First-principles data

At the r²SCAN+D3(BJ) level, BCT-ZnO shows an E_form of -1.6 eV per atom. As measured, ZnO (zincite, P63mc) has a formation enthalpy of -348.3 kJ/mol (298 K).
According to AM05, B2 AlRh in Pm3̄m (remark: doubtful) has a density of electronic states g(E) within roughly 0.4 eV on either side of the Fermi level of 0.304 states/eV per atom.
At the MACE-MPA-0 (machine-learned potential) level, the point defect P_Te in trigonal MoSeTe in P3̄m1 (under +1.2% of biaxial strain in the (0001) plane (on the ordered crystal's own axes), 1 in 8) (remark: doubtful: it includes the strain energy of another functional's geometry) shows a substitution energy of 0.5 eV.
According to DFT (r2SCAN), a (100) slab of orthorhombic ordered In₀.₆Al₀.₄As in Imm2 (4.2 Å film) has an EA of 3.6 eV.
At the DFT (r2SCAN) level, the point defect S_N in cubic ScN (12.5% S) shows a calculated energy gap between occupied and unoccupied states of 0.000 eV.
At the MACE-MPA-0 (machine-learned potential) level, Si3GeC2O2S2 in P1 shows an E_form of -0.7 eV per atom.
According to hybrid DFT (HSE06), a (112̄0) slab of trigonal B₃BiAsSb in P3m1 (7.3 Å film) has a calculated band-gap energy of 0.9 eV.
At the SevenNet-0+D3(BJ) (machine-learned potential) level, the point defect Ga_In (q = 0) (site 3 of 3) in trigonal ordered In₀.₇₅Ga₀.₂₅Se in P3m1 (32-atom cell, from the pure elements) shows a formation energy E_f of -0.1 eV.
At the DFT (LDA) level, the point defect Sb_Si in β-Si₃N₄ (1 in 12) (remark: doubtful) shows a cell spin magnetic moment of 0.500 μ_B and a largest single-site spin moment (m_max) of 0.131 μ_B.
At the PBE+D3 level, a 2D sheet of Al₅GaSe₆ (remark: doubtful: it includes the strain energy of another functional's geometry) shows an enthalpy of mixing from the two-dimensional end members GaSe and AlSe of the same structure type of -4.070 meV/atom.
At the PBE+D3(BJ) level, a (100) surface slab of BaHCl (about 9 Å thick, with Pb for the outermost Ba) shows an EA of 2.8 eV.
According to PBE+rVV10L, a neutral C vacancy (next to 3 Ga and 1 V) in GaVC2 in R3m (28-atom cell, from the pure elements) (remark: doubtful: it includes the strain energy of another functional's geometry) has a formation energy E_f of 0.4 eV.